Calculated properties

Task: estimate the rev-vdW-DF2//r2SCAN+rVV10 result for the etch step (*Si)2(*SiCl)SiCl + H(g) → (*Si)2SiHCl + *SiCl• (H• breaking the Si-Si dimer bond) on Si(100)-(2×1), with one Cl on each dimer atom (1.18 nm² cell) (remark: not checked against measurements).
Answer: adsorption energy before reaction (negative if bound) -0.07 eV and reaction energy (from the separated reactants to the product) -1.34 eV

Task: estimate the a collision-limit estimate on CCSD(T)//PBE0-D3(BJ) result for the gas-phase reaction HfPh(OMe)3 → Hf(OMe)3 + Ph (remark: not checked against measurements).
Answer: log10 of an upper bound on the high-pressure rate constant in s⁻¹ (200 °C) -20.0, log10 of an upper bound on the high-pressure rate constant in s⁻¹ (300 °C) -12.9 and log10 of an upper bound on the high-pressure rate constant in s⁻¹ (400 °C) -7.9

Q: What does DFT (LDA) give for the perovskite compound SrTiO$_3$ (I4cm phase in a (001) film epitaxially constrained to the LaNiO$_3$ lattice, pseudocubic setting with a ≤ b) (remark: the same calculation in PBEsol on the r2SCAN+rVV10 structure missed its lab check)?
A: The optical permittivity along a is 6.29, the optical permittivity along b is 6.29 and the optical permittivity along c is 5.86.

Task: estimate the r2SCAN-D4//ωB97X-D3(BJ) result for the gas-phase EI fragmentation ZrBr$_2$ + e⁻ → [ZrBr]⁺ + Br + 2e⁻ (remark: not checked against measurements).
Answer: thermochemical threshold energy at 0 K 11.26 eV

Q: What does CCSD(T)//PBE0-D3(BJ) give for the gas-phase reaction WMe5 → WMe4 + Me?
A: The bond dissociation enthalpy at 298 K is 176.5 kJ/mol.

Q: What does LAK on r2SCAN geometries give for an In atom (neighbours O at 2.05, 2.14, 2.15 and 2.44 Å; H at 1.81 Å; nearest metal Zn at 3.11 Å; 1.81 Å from the defect) at an O vacancy holding one H (charge 0; as H on metal; the missing O was bonded to 2 In and 1 Zn; nearest metals In at 1.9 Å, In at 2.2 Å, Zn at 2.4 Å, Ga at 3.4 Å and Ga at 3.6 Å) in amorphous InGaZnO$_4$ (a-InGaZnO$_4$) (remark: not checked against measurements; a learned potential made the glass; it may ionize in a larger cell; the isotropic part lacks core polarization; this form is never the stable one in HSE06)?
A: The isotropic ¹¹⁵In hyperfine coupling is 1302 MHz, the principal ¹¹⁵In hyperfine value (smallest in size) is 1265 MHz, the principal ¹¹⁵In hyperfine value (middle in size) is 1266 MHz and the principal ¹¹⁵In hyperfine value (largest in size) is 1374 MHz.

Q: What does B3LYP-D4/C-PCM with 12 explicit outer waters give for the [Pd(OH)$_2$(H$_2$O)$_4$]2+ cation in aqueous media (singlet state, octahedral geometry) (remark: a structure keeps a stray imaginary mode)?
A: The mean bond length from Pd to hydroxide is 1.950 Å, the mean bond length from Pd to water is 2.043 Å, the mean number of hydrogen bonds donated to the outer waters is 9.3 and the mean number of hydrogen bonds accepted from the outer waters is 3.

Q: What does DFT (r2SCAN) give for the threading edge (a-type) dislocation in InN [P63mc] (Burgers vector 1/3⟨11-20⟩, line along [0001], glide plane (1-100), lowest core structure found, dipole array with cores 19 Å apart) (remark: not checked against measurements)?
A: The smallest bond angle (at the core) is 84 degrees, the largest bond angle (at the core) is 143 degrees, the lowest change in an atom's Voronoi volume from the bulk (at the core) is -15.4 % and the highest change in an atom's Voronoi volume from the bulk (at the core) is 18.4 %.

Q: What does ωB97M-V/SMD//B3LYP-D4 give for the aqueous oxidation of the Si-Si bond of SiH2(OH)-SiH2PH2 (a cluster model of phosphorus-doped silicon) by peracetic acid (3 more waters included explicitly, 1 mol dm⁻³ etchant, oxidation proceeds stepwise) (remark: this method missed its lab check; in ωB97M-V/SMD it lies below a neighboring minimum, so is no barrier from that side)?
A: The Gibbs energy of the first transition state relative to the separated reactants (Si-O forms and 2 H transfers, 25 °C) is 72.2 kJ/mol.

Task: estimate the HSE06+rVV10 on r2SCAN+rVV10 geometries result for Cr adatom on free-standing 1H-MoTe$_2$ monolayer with a Mo monovacancy (remark: not checked against measurements; leaving the opening costs more).
Answer: barrier to pass through the sheet from its deepest site 4.17 eV

Task: estimate the PBE0-D4//rev-vdW-DF2 result for solid Zr(C5H15N2Si)3Cl (C5H15N2Si has SMILES CN(C)[N-][Si](C)(C)C) (crystal of discrete molecules packed in P21/c, 4 f.u. in the primitive cell) (remark: the same calculation in rev-vdW-DF2 missed its lab check on differences between like compounds).
Answer: static sublimation energy (no vibrations) 121.7 kJ/mol, sublimation enthalpy at 298 K (estimated as the static energy minus 2RT) 116.7 kJ/mol and D4 dispersion part of the static sublimation energy 124.0 kJ/mol

Task: estimate the DD-PBE0 on HSE06 geometries result for O on N's site in h-BN [P63/mmc] (at the measured lattice, charge 0, spin 1/2, about Cs symmetry, nucleus: N with 3 B at 1.44 Å, 3.16 Å from the atom with the most spin).
Answer: isotropic ¹⁴N hyperfine coupling a 10.8 MHz, axial ¹⁴N hyperfine coupling b (A∥ = a + 2b) 1.57 MHz, quadrupole coupling eQVzz/h of ¹⁴N -0.23 MHz and net spin on the atom (in its Voronoi cell) 0.043 electrons

Q: What does ωB97M(2)//PBE0-D3(BJ) give for the gas-phase reaction GaF3(NHMe2) → GaF3 + HNMe2 (remark: this method missed its lab check)?
A: The bond dissociation enthalpy at 298 K is 178.9 kJ/mol.

Task: estimate the rev-vdW-DF2 result for dicobalt hexacarbonyl tert-butylacetylene adsorbed on bare Mo(110) (not dissociated, surface concentration 0.65E14 cm-2) (remark: partly dissociated, with a bond stretched by over 18%).
Answer: shortest bond from adsorbate Co to surface Mo 2.49 Å

Q: What does HSE06 (partly with r2SCAN force constants) + T-matrix and Boltzmann transport give for the point defect Sb$_{\mathrm{B}}$ in zincblende boron monophosphide (charge state +1, 1 unpaired electron, free-carrier scattering neglected, defect concentration 1 × 10²⁰ cm⁻³) (remark: the same calculation in r2SCAN missed its lab check on dopants that give free carriers; leaves out scattering by the defect's spin or reorientation; from a small supercell, whose images affect the defect strongly)?
A: The reduction of the lattice thermal conductivity at 300 K is 74 % and the added thermal resistivity at 300 K is 5.2 m K/kW.

Q: What does r2SCAN+rVV10 give for the reaction Hf(NMe2)4 → HfC8H24N4(H2)* (in which the surface's O-H bond parts, with what it took from the surface in brackets; Hf(NMe2)4 = tetrakis(dimethylamido)hafnium) at a full inhibitor layer of acetic acid (bound by AcOH + OH* → C2H3O2* + H2O; 3.4 per nm²), less one molecule per cell, on a-WO$_3$ with 4.1 OH/nm² (W native oxide model) (cell footprint 1.46 nm²) (remark: not checked against measurements; one patch of a glass that a learned potential made)?
A: The transition-state energy (relative to the separated reactants) is -0.92 eV, the activation barrier (from the adsorbed state) is 0.68 eV and the reaction energy (from the separated reactants to the adsorbed products) is -3.27 eV.